{"compound": "interstitial-type H defect near the interface of a monoclinic HfO2(001) layer on non-crystalline SiO2", "system": "z = 0.5 Å into a-SiO2 (z = 0 at interface 1), nearest bonded atoms 1 O at q = +1 and 2 Hf at q = -1", "method": "HSE06", "remark": "one site in one model; its depth differs with its charge; this method missed its lab check", "trap level Et(+1/-1) above EV of monoclinic HfO2 [eV]": 4.30, "depth of the (+1/-1) transition level below the m-HfO2 conduction-band edge [eV]": 1.38, "+1/-1 CTL referenced to the VBM of amorphous SiO2 [eV]": 4.84, "thermodynamic transition level (+1/-1), energy below the conduction band minimum of amorphous SiO2 [eV]": 2.63}